First-principles data

compound, space group, system, method, calculated E_gap [eV]
FeCu3Ni3, I4mm, -, PBEsol, 0.00
MnSeSN3Cl2, P-1, -, HSE06, 1.09
Mg-Pd-Au-Zn compound Mg3PdAu5Zn3, "Imm2, no. 44", "+1.5% uniaxial strain along [100], other dimensions held", HSEsol, 0.00
U-V compound UV2, "P6/mmm, no. 191", -, PBEsol, 0.00